First-principles data

crystal  method  remark  result
Nb-doped WS2 (10^20.7 cm⁻³) grown at 1100 °C with an anion share of 0.7  Ours   (r2SCAN)  -  log10 hole carrier concentration (cm-3) 20.70; solute supersaturation Δμ -0.0880 eV
4H-SiC, doped with 10^17 cm⁻³ Al, grown at 1400 °C with anion share 1 and 10^−1 bar of hydrogen, annealed at 1200 °C  VASP (PBEsol with hybrid band edges)  hydrogen from H2 or its compound with the anion, whichever gives it the lower chemical potential  log10 hole carrier concentration (cm-3) 15.26; solute supersaturation Δμ -1.24 eV
hexagonal 4H-SiC with Al at a doping level of 10^18.8 cm⁻³ (growth conditions: 2200 °C, anion share 1)  VASP (PBEsol with hybrid band edges)  -  log10 hole carrier concentration (cm-3) 16.46; acceptor energy level 0.354 eV; log10 of the compensating charge concentration in cm⁻³ 15.35; solute supersaturation Δμ -1.26 eV
boron-doped diamond (C) with [B] = 10^18.5 cm⁻³ grown at 1500 °C  VASP (PBEsol)  -  log10 hole carrier concentration (cm-3) 17.19; solute supersaturation Δμ -1.12 eV
zinc-doped GaAs with a dopant concentration of 10^20.65 cm⁻³, annealed at 425 °C after growth at 1000 °C, an anion share of 0.7 and a hydrogen partial pressure of 10^−1.5 bar  Ours   (r2SCAN)  -  log10 hole carrier concentration (cm-3) 20.65; log10 of the compensating charge concentration in cm⁻³ 17.5; log10 concentration at the solubility limit (at./cm³) 20.83; solute supersaturation Δμ -0.140 eV
ZnTe, doped with 10^19.22 cm⁻³ P, grown at 1000 °C with anion share 0.3  VASP (PBEsol with hybrid band edges)  -  log10 hole carrier concentration (cm-3) 19.21; log10 of the compensating charge concentration in cm⁻³ 17.64; solute supersaturation Δμ -0.0483 eV
Na-doped SnSe (10^18.65 cm⁻³) grown at 540 °C with an anion share of 1  Ours   (r2SCAN)  -  log10 hole carrier concentration (cm-3) 20.10; log10 of the compensating charge concentration in cm⁻³ 14.11; log10 concentration at the solubility limit (at./cm³) 20.44; solute supersaturation Δμ -0.391 eV
Ga-doped Si (10^17.2 cm⁻³) grown at 850 °C  HSE (25% exact exchange in Si, 33% in Ge) defect energies with mass action  -  log10 hole carrier concentration (cm-3) 17.15